DFT results

Task: estimate the DFT-LDA result for Tc2Al (space group I4/mmm) (compare: elements).
Answer: theoretical LDA band gap 0.00 eV

Q: What does DFT-LDA give for Ag3GaI4 (space group Cm) (compare: mixture)?
A: The theoretical LDA band gap is 1.16 eV.

Q: What does DFT-LDA give for Fe2 Si1 Ta1 (space group Fm-3m, cubic) (compare: mixture)?
A: The theoretical LDA band gap is 0.00 eV.

Task: estimate the DFT-LDA result for CaC2 (space group I4/mmm) (compare: mixture).
Answer: theoretical LDA band gap 0.87 eV